First-principles data

SrMg30TiO32 (P4/mmm) | r2SCAN+U | formation energy per atom: -2.98 eV/atom
LuCmN₂ (R3̄m) | DFT-r2SCAN | formation energy per atom: -1.78 eV/atom
C₁₄H₁₂FNO₂ (Pc) | r2SCAN+rVV10 | formation energy per atom: -0.20 eV/atom
Rb₃Pb₂I₂Br₅ (I4/mmm) | r2SCAN+rVV10 | formation energy per atom: -1.40 eV/atom
nickel copper silicide Ni₁₄CuSi (Amm2) | DFT-r2SCAN | formation energy per atom: -0.06 eV/atom
bismuth indium gallium selenide BiIn₂GaSe₆ (C2/c) | r2SCAN+rVV10 | formation energy per atom: -0.55 eV/atom
Ca-Pd compound Ca₂Pd (I4/mcm) | DFT-r2SCAN | formation energy per atom: -0.51 eV/atom
Cu-Zn compound Cu₈Zn (I4/mmm) | DFT-r2SCAN | formation energy per atom: -0.03 eV/atom
lithium actinium plutonium oxide Li₂AcPuO₆ (R3̄) | DFT-r2SCAN | formation energy per atom: -2.73 eV/atom
Al2VO(BO3)2 (R32) | r2SCAN+U | formation energy per atom: -2.83 eV/atom
potassium indium rhodium oxide K₃In₂RhO₆ (C2/m) | DFT-r2SCAN | formation energy per atom: -1.62 eV/atom
Fe3IrSi4 (R3) | DFT-r2SCAN | formation energy per atom: -0.36 eV/atom